DFT results

| compound | symmetry | case | method | remark | result |
|---|---|---|---|---|---|
| SiH2(NEt2)2 adsorbed on chlorinated monoclinic HfO2(-111), with 2.3 terminal Cl and 6.9 bridging Cl per nm² | - | non-dissociative adsorption, θ = 0.57 nm⁻² | r²SCAN+rVV10 | - | net Bader charge of the adsorbate 0.02 e; change in vacuum level on adsorption -0.22 eV |
| H-covered GaN(0001)-2×2 with N adatoms | - | reaction CH3(g) + H* → CH4(g) (abstraction by a radical) at a surface N adatom, 1.05 nm² cell | r²SCAN+rVV10 | not checked against measurements; an electron probably moves on adsorption; the surface has already gained unpaired spins | pre-reaction adsorption energy, negative when bound -0.98 eV |
| single oxygen atom adsorbed on a suspended GaS monolayer | - | - | HSE06 | the same atoms are lower as another defect; not checked against measurements | binding energy of the free neutral atom to the sheet (positive if bound) 2.77 eV |
| gaseous SbCl2(OSiMe3) | - | - | PBE0-D3(BJ) | - | total dipole moment 1.97 D; HOMO energy level -8.21 eV; theoretical E_gap (HOMO-LUMO) 6.69 eV; E_ZPE 308.8 kJ/mol; standard molar entropy at 298 K 492 J/(mol K); strongest IR band position (harmonic) 927 cm-1 |
| wurtzite AlN | P63mc | vacancy of Al next to interstitial H, charge 0, Cs symmetry, local vibrational mode: the highest of 3, mainly a stretch of N-H | r²SCAN | the ground state's spin is unsure | ν_anh(0→1) of the uncoupled mode 3184 cm-1; first overtone ν02 (anharmonic) 6204 cm-1; anharmonic fundamental wavenumber with deuterium substituted for hydrogen 2356 cm-1; anharmonic isotopic frequency ratio ν_H/νD 1.352; relative anharmonic correction to the harmonic frequency -4.8 % |
| MgCp2 adsorbed on dried amorphous SiO2, with strained, exposed Si and 1.4 free OH per nm² | - | coverage 0.69 per nm², reacted: split into MgC5H5 (on O) and C5H5 (on Si), 5 Mg-C bonds opened | ωB97M-V//r²SCAN+rVV10 | the same calculation in r2SCAN+rVV10 missed its lab check; one small patch, and a learned potential made the glass; the surface is metastable, as it has a lower form; other products may be lower | reactive adsorption energy from the gas (negative if exothermic) -2.44 eV |
| Si-terminated TaSi2(10-12) slab with S substituted at one Si site 0.4 Å below the surface | - | - | rev-vdW-DF2 | this method missed its lab check on pure metals | E_f(S_Si) referenced to H2S(g) − H2(g) and solid Si -1.32 eV; energy change on moving the impurity to this site from an equivalent site 4.2 Å below the surface -1.81 eV |
| dissociation of adsorbed CH2CH into C2H2* and H* on Si-terminated t-MoSi2(112) (tetragonal) | - | - | RPBE//rev-vdW-DF2 | the surface itself rearranges | activation energy from the adsorbed reactant 1.77 eV |
| a-InGaZnO4 cooled at a rate of 270 × 10¹² K/s | - | H atom (neighbours Ga at 1.58 Å (which has 3 O); nearest O at 2.78 and 2.79 Å) at an O vacancy holding one H (charge +1; as H on metal; the missing O was bonded to 2 In and 1 Ga; nearest metals Ga at 1.9 Å, In at 2.1 Å, In at 2.5 Å, Ga at 3.5 Å and In at 3.5 Å) | LAK on r²SCAN geometries | such values missed their lab check, which had only other elements; a learned potential made the glass | ²H NMR quadrupolar coupling parameter C_Q 0.075 MHz; η (EFG) 0.07 |
| elementary step CH3OH* + Cl* ⟶ CH3O* + HCl* on Cl-precovered Ir(111) at 7.8 Cl per nm² | - | 1.03 nm² of surface per periodic cell | rev-vdW-DF2 | not checked against measurements; the layer rearranges into a higher form than its reference, and a lower one may exist; the search may have missed a lower arrangement of the layer | reaction energy at infinite separation of the adsorbed species 1.01 eV |
| amorphous In-Ga-Zn-O (In:Ga:Zn = 5:1:3) | - | O atom (bonded to 4 In; to 3 In without the defect; 3.57 Å from the defect) at an O vacancy holding two H (charge +2; as one H on metal and a hydroxyl; the missing O was bonded to 3 In and 1 Ga; nearest metals Ga at 1.8 Å, In at 2.3 Å, In at 2.3 Å, In at 2.3 Å and In at 3.5 Å) | LAK on r²SCAN geometries | such values missed their lab check; a learned potential made the glass | ¹⁷O quadrupole coupling C_Q (eQV_zz/h) 3.70 MHz |
| SrPdTl2 | Cmcm | r2SCAN cell and atomic positions, with b > c > a | PBEsol | - | ballistic conductance per unit area across the (001) plane 0.454 ×10¹⁵ S/m²; ballistic conductance per unit area across the (100) plane 0.535 ×10¹⁵ S/m²; ballistic conductance per unit area across the (010) plane 0.413 ×10¹⁵ S/m²; ballistic conductance per unit area across the (110) plane 0.526 ×10¹⁵ S/m²; ballistic conductance per unit area across the (101) plane 0.513 ×10¹⁵ S/m²; ballistic conductance per unit area across the (011) plane 0.467 ×10¹⁵ S/m² |